First-principles data

| Compound | Space group | System | Functional | Result |
|---|---|---|---|---|
| orthorhombic beryllium oxide (BeO) | #55 | temperature: 300, bands: hse06, carriers: holes, doping: 19 | strained cells' levels (r2SCAN, without spin-orbit coupling) | holes' deformation potential 2.8 eV |
| monoclinic indium titanium tantalum oxide (InTiTaO6) | #7 | temperature: 300, bands: hse06, carriers: holes, doping: 19 | strained cells' levels (r2SCAN, without spin-orbit coupling) | holes' deformation potential 1.0 eV |
| rhombohedral sodium indium sulfide (NaInS2) | #166 | temperature: 300, bands: hse06, carriers: holes, doping: 19 | strained cells' levels (r2SCAN, without spin-orbit coupling) | holes' deformation potential 2.1 eV |
| trigonal lithium iridium sulfide (LiIrS2) | #164 | temperature: 300, bands: hse06, carriers: holes, doping: 19 | strained cells' levels (r2SCAN, without spin-orbit coupling) | holes' deformation potential 1.2 eV |
| orthorhombic Ho2SeS2 | #71 | - | r²SCAN | holes' deformation potential 2.3 eV; peak figure of merit with holes at 300 K for an assumed lattice 0.40; mobility of holes at 300 K by AMSET along the second-best axis 26 cm²/(V s); share of polar phonons in the pure crystal's scattering of holes at 300 K 97 %; conductivity with 10¹⁹ holes per cm³ at 300 K by AMSET 58 S/cm; mobility with 10¹⁹ holes per cm³ at 300 K by AMSET 36 cm²/(V s) |
| Zn5TeSe4 | I-4m2 | temperature: 300, bands: hse06, carriers: holes, doping: 19 | strained cells' levels (r2SCAN, without spin-orbit coupling) | holes' deformation potential 2.9 eV |
| triclinic potassium lead oxide (K2PbO2) | #2 | - | strained cells' levels (r2SCAN, without spin-orbit coupling) | holes' deformation potential 1.4 eV |
| trigonal In2GeSiO6 | #149 | temperature: 300, carriers: holes, doping: 19 | r²SCAN | holes' deformation potential 3.3 eV; electronic permittivity, as AMSET was given it 3.7; static permittivity, as AMSET was given it 8.6; polar phonon's effective energy 61 meV; longitudinal modulus, as AMSET was given it 191 GPa |